Calculated properties

crystal; symmetry; system; theory; remark; surface energy [J/m²]; expt.
barium lanthanum gallium oxide Ba6La2Ga4O15; Cc; (11-1) slab; r²SCAN; -; 0.90; -
Ir2SnSb; P-6m2; (20-21) surface; r2SCAN+rVV10; -; 1.74; -
α-Co; P63/mmc; (0001) slab, no spin; r²SCAN; -; 2.72; Co (β (HCP), P63/mmc): mean surface energy 2.1 J/m²
lanthanum tin oxide LaSnO; P4/nmm; (201) slab; GGA-PBEsol; -; 0.73; -
Cs2AgNbTe4; Fddd; (001) surface; r2SCAN+rVV10; -; 0.17; -
ordered InSb0.5As0.5; I-42d; (102) slab; r2SCAN+rVV10; -; 0.61; -
Heusler GaVNi2; -; (211) slab, no spin; r²SCAN; -; 2.19; -
Al3BN4; Cm; (010) surface; r²SCAN; -; 1.91; -
B2 BeCo; -; (310) slab; r²SCAN; -; 2.44; -
Ba4GeAs4; P-43n; (100) slab; r²SCAN; may be polar; 0.45; -
strontium gallium oxide Sr3Ga2O6; P21/c; (001) slab; r²SCAN; -; 0.82; -
cesium iron oxide Cs2FeO4; Pnma; (001) slab; r²SCAN; -; 0.20; -
zirconium molybdenum nitride ZrMoN2; P63/mmc; (10-15) slab; r²SCAN; -; 1.23; -
Hf4C3O; Cmmm; (010) slab; r²SCAN; -; 1.81; -
scandium gallium telluride Sc4GaTe3; P2/c; (10-1) slab; r²SCAN; -; 0.55; -
hafnium titanium indium nitride HfTiInN; P-3m1; (10-10) slab; r²SCAN; -; 1.48; -